DFT results

Calculations on a Ge-on-Sn substitution in Sn<sub>3</sub>Pd<sub>2</sub>RhY<sub>3</sub> (P31m, No. 157) (1 of 9 replaced) with r²SCAN yield a substitution energy of 0.16 eV.

Calculations on an As-on-Se substitution (site 3 of 3) in Ga<sub>4</sub>Se<sub>3</sub>S (Pmc2<sub>1</sub>, No. 26) (1 of 12 replaced) with rVV10 yield a substitution energy of 1.42 eV.

Calculations on a Sn-on-Zn substitution (next to 8 Mg and 4 Zn) in Zn<sub>3</sub>Mg<sub>5</sub> (C2/m, No. 12) (1 of 12 replaced) with TM (remark: doubtful: it includes the strain energy of another functional's geometry) yield a substitution energy of -0.02 eV.

Calculations on a Ga-on-Zn substitution (7-fold site) in Zn<sub>6</sub>La<sub>2</sub>Ge<sub>3</sub> (P-62m, No. 189) (1 of 18 replaced) with BEEF-vdW (remark: doubtful: it includes the strain energy of another functional's geometry) yield a substitution energy of 0.38 eV.

With PET-MAD-S 1.6 (machine-learned potential), we obtain for an As-on-Sn substitution (next to 1 Bi and 5 Sb) in BiSn<sub>5</sub>Sb<sub>4</sub> (Fmmm, No. 69) (1 of 15 replaced) (remark: doubtful: it relaxed to a cell whose proportions differ from the given one's by over 8%) a substitution energy of -0.48 eV.

Calculations on a Sb-on-Ta substitution in TaS<sub>2</sub> (tantalum disulfide) (R-3m, No. 166) (1 of 8 replaced) with r2SCAN+D3(BJ) yield a substitution energy of 3.69 eV.

With PET-MAD-S 1.6 (machine-learned potential), we obtain for an Al-on-Pt substitution (next to 1 Au, 10 Pt and 1 Sn) in SnAuPt<sub>4</sub> (P2<sub>1</sub>/m, No. 11) (1 of 16 replaced) a substitution energy of -2.14 eV.

With PET-OMat-S (machine-learned potential), we obtain for Sn substituting for As (site 1 of 4) in In5AlN2As4 (P3m1) (1 in 12) a substitution energy of 1.22 eV.

Calculations on In substituting for Ge in LaAuGe (P-6m2) (1 in 12) with vdW-DF-cx (remark: doubtful: it includes the strain energy of another functional's geometry) yield a substitution energy of 0.58 eV.

Calculations on a Zn-on-Al substitution in Al<sub>2</sub>Fe<sub>5</sub>Si (Fmmm, No. 69) (1 of 8 replaced) with PBEsol yield a substitution energy of 1.23 eV.

Calculations on a Li-on-Mg substitution (site 1 of 2) in Zn<sub>2</sub>Cd<sub>3</sub>Mg<sub>3</sub>S<sub>8</sub> (P-4, No. 81) (1 of 6 replaced) with SevenNet-l3i5 (machine-learned potential) yield a substitution energy of 1.06 eV.

Calculations on a Sc-on-Hf substitution in WNbHfC<sub>3</sub> (P3m1, No. 156) (1 of 4 replaced) with PET-MAD-S 1.6 (machine-learned potential) (remark: doubtful: the cells may differ in a second way, such as a distortion that only some of them made, so their differences needn't come from the stated change) yield a substitution energy of -0.01 eV.